Calculated properties

At the revPBE level, the tetragonal HfO2(100) surface (7.1 Å thick film) shows a calculated lowest direct band-gap energy E_dir of 3.911 eV. Experiment gives bulk HfO2 (phase not stated) a smallest direct gap of 5.9 eV.

At the HSE06@PBE level, the (11-20) surface of Al2PAs (R3m) (3.9 Å film) shows a calculated lowest direct band-gap energy E_dir of 3.013 eV.

At the LDA level, Li2 Mo1 O6 Zr1 (R-3) shows a calculated lowest direct band-gap energy E_dir of 2.372 eV.

At the HSE03 level, the rutile TiO2(100) surface (9.2 Å thick film) shows a calculated lowest direct band-gap energy E_dir of 3.783 eV. In experiments on bulk TiO2 (rutile, P42/mnm), the smallest direct gap is 3.2 eV.